Simulation summary

- monoclinic LaBiO₂Se (No. 11), 600 K: r2SCAN median group velocity of heat-carrying phonons along the direction of lowest thermal conductivity 1.5 km s⁻¹, median phonon lifetime (heat-carrying modes, minimum-κ direction) 4.8 ps
- orthorhombic Sr₂BiGaS₅ (No. 36), 300 K: r2SCAN+rVV10 median vg (heat carriers, highest-κ direction) 1.5 km s⁻¹, median lifetime of heat-carrying phonons along the direction of highest thermal conductivity 7.1 ps
- monoclinic In₂S₅ (No. 9), 300 K: r2SCAN+rVV10 median vg (heat carriers, highest-κ direction) 1.2 km s⁻¹, median lifetime of heat-carrying phonons along the direction of highest thermal conductivity 2.8 ps
- monoclinic CaW₂O₆ (No. 12), 300 K: r2SCAN+U median group velocity of heat-carrying phonons along the direction of lowest thermal conductivity 1.5 km s⁻¹, median phonon lifetime (heat-carrying modes, minimum-κ direction) 14 ps
- TmOI (P4/nmm), at 600 K: r2SCAN+rVV10 median vg (heat carriers, highest-κ direction) 2.0 km s⁻¹, median lifetime of heat-carrying phonons along the direction of highest thermal conductivity 2.5 ps
- monoclinic Zn₂WO₄ (No. 15), 300 K: r2SCAN+U median group velocity of heat-carrying phonons along the direction of lowest thermal conductivity 1.7 km s⁻¹, median phonon lifetime (heat-carrying modes, minimum-κ direction) 4.4 ps
- trigonal CaPtTeO₆ (No. 149), 600 K: r2SCAN median vg (heat carriers, highest-κ direction) 2.3 km s⁻¹, median lifetime of heat-carrying phonons along the direction of highest thermal conductivity 6.9 ps
- rhombohedral RbGdO₂ (No. 166), 600 K: r2SCAN median vg (heat carriers, highest-κ direction) 2.0 km s⁻¹, median lifetime of heat-carrying phonons along the direction of highest thermal conductivity 3.1 ps
- AgSnTeO6 (C2/c), at 600 K: r2SCAN median group velocity of heat-carrying phonons along the direction of lowest thermal conductivity 1.3 km s⁻¹, median phonon lifetime (heat-carrying modes, minimum-κ direction) 8.8 ps
- I-copper tungsten selenide, 600 K: r2SCAN+rVV10 median group velocity of heat-carrying phonons along the direction of lowest thermal conductivity 1.1 km s⁻¹, median phonon lifetime (heat-carrying modes, minimum-κ direction) 22 ps
- trigonal SrPtSbO₆ (No. 149), 600 K: r2SCAN median vg (heat carriers, highest-κ direction) 1.9 km s⁻¹, median lifetime of heat-carrying phonons along the direction of highest thermal conductivity 5.4 ps
- 2H-tin disulfide (No. 164), 600 K: r2SCAN+rVV10 median group velocity of heat-carrying phonons along the direction of lowest thermal conductivity 1.6 km s⁻¹, median phonon lifetime (heat-carrying modes, minimum-κ direction) 37 ps
- molybdite (molybdenum(VI) oxide), 300 K: r2SCAN+rVV10 median group velocity of heat-carrying phonons along the direction of lowest thermal conductivity 2.0 km s⁻¹, median phonon lifetime (heat-carrying modes, minimum-κ direction) 25 ps
- LiCrW2O8 (C2/c), at 300 K: r2SCAN+U median vg (heat carriers, highest-κ direction) 2.2 km s⁻¹, median lifetime of heat-carrying phonons along the direction of highest thermal conductivity 10 ps
- SrTa2O6 (Pnma), at 300 K: r2SCAN median vg (heat carriers, highest-κ direction) 2.3 km s⁻¹, median lifetime of heat-carrying phonons along the direction of highest thermal conductivity 5.9 ps
- mackinawite (iron(II) sulfide) (No. 129), 600 K: r2SCAN+rVV10 median group velocity of heat-carrying phonons along the direction of lowest thermal conductivity 1.4 km s⁻¹, median phonon lifetime (heat-carrying modes, minimum-κ direction) 20 ps
- rhombohedral scandium bromide (ScBr₃) (No. 148), 300 K: r2SCAN+rVV10 median vg (heat carriers, highest-κ direction) 1.3 km s⁻¹, median lifetime of heat-carrying phonons along the direction of highest thermal conductivity 9.0 ps
- orthorhombic BiCu₂O₂(AsO₄) (No. 62), 600 K: r2SCAN median vg (heat carriers, highest-κ direction) 1.5 km s⁻¹, median lifetime of heat-carrying phonons along the direction of highest thermal conductivity 1.6 ps
- hexagonal lithium cadmium borate, 600 K: r2SCAN median group velocity of heat-carrying phonons along the direction of lowest thermal conductivity 2.3 km s⁻¹, median phonon lifetime (heat-carrying modes, minimum-κ direction) 8.4 ps
- tetragonal GdZnAsO (No. 129), 600 K: r2SCAN median group velocity of heat-carrying phonons along the direction of lowest thermal conductivity 1.8 km s⁻¹, median phonon lifetime (heat-carrying modes, minimum-κ direction) 17 ps
- hexagonal KZnP (No. 194), 300 K: r2SCAN median group velocity of heat-carrying phonons along the direction of lowest thermal conductivity 1.2 km s⁻¹, median phonon lifetime (heat-carrying modes, minimum-κ direction) 8.6 ps
- In6Se7 (P21/m), at 300 K: r2SCAN+rVV10 median vg (heat carriers, highest-κ direction) 0.96 km s⁻¹, median lifetime of heat-carrying phonons along the direction of highest thermal conductivity 2.7 ps
- hexagonal RbPbIO₆ (No. 182), 600 K: r2SCAN median vg (heat carriers, highest-κ direction) 1.8 km s⁻¹, median lifetime of heat-carrying phonons along the direction of highest thermal conductivity 4.6 ps
- hexagonal Sm₃AgSiS₇ (No. 173), 300 K: r2SCAN median group velocity of heat-carrying phonons along the direction of lowest thermal conductivity 1.8 km s⁻¹, median phonon lifetime (heat-carrying modes, minimum-κ direction) 16 ps
- C49 hafnium disilicide, 600 K: r2SCAN median vg (heat carriers, highest-κ direction) 2.4 km s⁻¹, median lifetime of heat-carrying phonons along the direction of highest thermal conductivity 8.0 ps
- monoclinic Sn₅O₆ (No. 14), 300 K: r2SCAN+rVV10 median group velocity of heat-carrying phonons along the direction of lowest thermal conductivity 1.4 km s⁻¹, median phonon lifetime (heat-carrying modes, minimum-κ direction) 61 ps
- orthorhombic Rb₂Al₂Si₃O₁₀ (No. 43), 300 K: r2SCAN median group velocity of heat-carrying phonons along the direction of lowest thermal conductivity 1.2 km s⁻¹, median phonon lifetime (heat-carrying modes, minimum-κ direction) 1.1 ps
- ZrSeS2 (P21/m), at 600 K: r2SCAN+rVV10 median vg (heat carriers, highest-κ direction) 2.5 km s⁻¹, median lifetime of heat-carrying phonons along the direction of highest thermal conductivity 9.8 ps
- triclinic Ce₂AuP₂O (No. 2), 600 K: r2SCAN median group velocity of heat-carrying phonons along the direction of lowest thermal conductivity 1.3 km s⁻¹, median phonon lifetime (heat-carrying modes, minimum-κ direction) 10 ps
- orthorhombic SrGa₂Se₂S₂ (No. 66), 600 K: r2SCAN+rVV10 median group velocity of heat-carrying phonons along the direction of lowest thermal conductivity 1.6 km s⁻¹, median phonon lifetime (heat-carrying modes, minimum-κ direction) 8.5 ps
- CsCoCl3 (P63/mmc), at 300 K: r2SCAN+U+rVV10 median group velocity of heat-carrying phonons along the direction of lowest thermal conductivity 1.3 km s⁻¹, median phonon lifetime (heat-carrying modes, minimum-κ direction) 8.4 ps
- orthorhombic Al₂Te₂Se (No. 44), 600 K: r2SCAN+rVV10 median group velocity of heat-carrying phonons along the direction of lowest thermal conductivity 1.2 km s⁻¹, median phonon lifetime (heat-carrying modes, minimum-κ direction) 16 ps